monoclinic NiPd$_{3}$ (C2/m), Co on the Ni site (Co$_{\mathrm{Ni}}$), substituted fraction x = 1/8 by DFT-PBEsol => substitutional energy 0.0 eV
SnTe2 (C2/m), Sb substituting for Te, 1 in 16 by SevenNet-0 (machine-learned potential) (remark: doubtful: it includes the strain energy of another functional's geometry) => substitutional energy 0.1 eV
zircon-type ZrSiO$_{4}$, C on the Si site (C$_{\mathrm{Si}}$), substituted fraction x = 1/6 by DFT-r2SCAN => substitutional energy 6.3 eV
tetragonal YLiFr$_{2}$At$_{6}$ (I4/mmm), Te on the At site (Te$_{\mathrm{At}}$), substituted fraction x = 1/18 by r²SCAN+D3(BJ) => substitutional energy 1.9 eV
orthorhombic Zn$_{2}$MgSSe$_{2}$ (Imm2), Cl on the Se site (Cl$_{\mathrm{Se}}$) (next to 4 Zn), substituted fraction x = 1/10 by r²SCAN+D4 (remark: doubtful: it includes the strain energy of another functional's geometry) => substitutional energy 1.5 eV
Sb8Se3 (C2/m), Br substituting for Se (3-fold site), 1 in 9 by MS-PBEl (remark: doubtful: it includes the strain energy of another functional's geometry) => substitutional energy 0.2 eV
full-Heusler SnCo$_{2}$Mn, Mg on the Mn site (Mg$_{\mathrm{Mn}}$), substituted fraction x = 1/8 by DFT-r2SCAN => substitutional energy 1.0 eV
3R beta-CuCNS (R3m), Ru on the Cu site (Ru$_{\mathrm{Cu}}$), substituted fraction x = 1/8 by DFT-HSE06 (remark: doubtful: it includes the strain energy of another functional's geometry) => substitutional energy 1.9 eV
monoclinic Hg$_{2}$CdSSe$_{2}$ (Cm), As on the S site (As$_{\mathrm{S}}$), substituted fraction x = 1/6 by DFT-HSE06 => substitutional energy 2.0 eV
monoclinic Pd$_{3}$Pt$_{4}$Ir (C2/m), Au on the Pd site (Au$_{\mathrm{Pd}}$) (next to 4 Pd and 8 Pt), substituted fraction x = 1/12 by DFT-HSE06 (remark: doubtful: it includes the strain energy of another functional's geometry) => substitutional energy 0.2 eV
tetragonal AlPd$_{6}$Hf (P4/mmm), Sc on the Hf site (Sc$_{\mathrm{Hf}}$), substituted fraction x = 1/4 by DFT-PBEsol => substitutional energy 0.2 eV
tetragonal Cu$_{4}$Ag$_{3}$ (I4/mmm), Pt on the Ag site (Pt$_{\mathrm{Ag}}$) (12-fold site), substituted fraction x = 1/15 by MACE-MPA-0 (machine-learned potential) => substitutional energy 0.0 eV